According to r2SCAN on r2SCAN+rVV10 geometries, the reaction Si-C + CH3OH → Si-OCH3 + H-C of one molecule with one Si-C bond in amorphous SiBCN with 8% H (modelled as Si28B24N54C8H10) (at one 1.9 Å bond picked as typical, with the attacked Si bonded to 3 N and 1 C, and the leaving C to 2 B and 2 Si at angles of 99°, 107° and 119° to the bond) (remark: barely checked against measurements; the glass is a bond-switching model; other bonds change too; this glass's gap and easiest reactions may be those of defects; probably about 0.2 eV too low, to judge by coupled cluster on molecules; the highest of 2 saddles; includes the molecule's move from another atom, where it may react more easily) has an ETS − E(lowest state of the molecule beside the bond) of 7.21 eV. At the HSE06-D3(BJ)//r2SCAN+rVV10 with a CCSD(T) cluster correction level, the reaction O-H* + InMe3 → O-InMe2* + CH4 (first ligand exchange) on β-Si3N4(0001) terminated with 6.0 OH and 6.0 NH groups per nm² (periodic cell with a 1.50 nm² cross section) (remark: r2SCAN+rVV10 missed its lab check on barriers) shows an Ea (from the adsorbed state) of 0.80 eV, an energy of the activated complex with the isolated reactants taken as zero of -0.09 eV, a transition-state energy relative to the adsorbed products of 1.71 eV and a largest energy rise from any state to any later state along the reaction coordinate, including product desorption of 0.80 eV. According to r2SCAN+rVV10, the reaction Ga(CH3)3(g) + H* → Ga(CH3)2* + CH4(g) (exchange with a surface group; the molecule's C atom bonds to the surface group's H atom, and the rest of the molecule stays on the surface) at a surface P atom on H-covered GaP(001)-2×2 (one H on each dimer, 1.18 nm² cell) (remark: not checked against measurements) has an activation barrier from the adsorbed state of 0.92 eV, a ΔE‡ measured from the infinitely separated reactants of 0.02 eV and an overall barrier height, largest energy difference between any state and a later, higher one, counting desorption of 0.92 eV. According to HSE06-D3(BJ)//r2SCAN+rVV10, the reaction I* + H* → HI(g) (recombinative desorption) at two neighbouring top atoms (Ge-I and Ge-H) on otherwise H-covered Ge(111) (1.25 nm² cell) (remark: r2SCAN+rVV10 missed its lab check on barriers; no saddle was found) has a barrier height of 2.86 eV. At the RPBE//r2SCAN+rVV10 level, the reaction Ga-O-H* + SiH(NMe2)3 → Ga-O-SiH(NMe2)2* + HNMe2 (next cycle's ligand exchange; following O-H* + GaMe3 → O-GaMe2* + CH4 and then O-GaMe2* + H2O → O-GaMe(OH)* + CH4 and then O-GaMe(OH)* + H2O → O-Ga(OH)2* + CH4; the grafted Ga is bonded to one O and one OH of the surface) on α-cristobalite SiO2(101) with 4.9 single silanols per nm² (1.63 nm² cell) (remark: r2SCAN+rVV10 missed its lab check on barriers; a barrierless path may exist; a higher saddle may lie on the way; a lower path may exist; the starting surface has a lower form) shows an Ea (from the adsorbed state) of 1.04 eV and an energy of the activated complex with the isolated reactants taken as zero of 0.95 eV. According to HSE06-D3(BJ)//r2SCAN+rVV10, the reaction Si-H* + SiH(NMe2)3 → Si-SiH(NMe2)2* + HNMe2 (ligand exchange on a hydrogen-ended surface) on Si(111) with all top-layer Si atoms singly H-terminated (periodic cell with a 1.15 nm² cross section) (remark: not checked against measurements; a higher saddle may lie on the way; the saddle covers only part of the step) has an Ea (from the adsorbed state) of 1.28 eV, an energy of the activated complex with the isolated reactants taken as zero of 0.62 eV, a transition-state energy relative to the adsorbed products of 1.04 eV and a largest energy rise from any state to any later state along the reaction coordinate, including product desorption of 1.28 eV. At the RPBE//r2SCAN+rVV10 level, the reaction O-H* + (O)2GaMe* → (O)3Ga* + CH4 (later ligand exchange; following O-H* + GaMe3 → O-GaMe2* + CH4 and then O-H* + O-GaMe2* → (O)2GaMe* + CH4; the grafted Ga is bonded to two O and one OH of the surface) on α-Al2O3(0001) bearing 15.3 bridging OH per nm² (hydroxylated) (periodic cell with a 1.37 nm² cross section) (remark: r2SCAN+rVV10 missed its lab check on barriers) shows an activation energy Ea of 1.69 eV and a transition-state energy relative to the adsorbed products of 1.38 eV. At the rev-vdW-DF2//r2SCAN+rVV10 level, the reaction ZnEt* → Zn* + Et* (further dissociation; following ZnEt2 → ZnEt* + Et*; the grafted Zn is bonded to three Al of the surface) on clean (111) surface of Al (1.10 nm² slab cell) (remark: not checked against measurements) shows a barrier height of 0.61 eV and a reverse activation barrier Ea(rev) of 0.45 eV.